Computed values

Task: estimate the r2SCAN+rVV10 result for N-covered Al(111) at a coverage of 14.5 N atoms/nm², starting from the clean surface (surface unit cell of 0.83 nm²) (remark: a rebuilt layer, which a real surface needn't reach; from a provisional projection).
Answer: bond-averaged N-Al ICOHP for added N atoms with Al coordination number 3 -6.81 eV and mean BO(N–Al) by ICOBI, added N bonded to 3 Al 0.81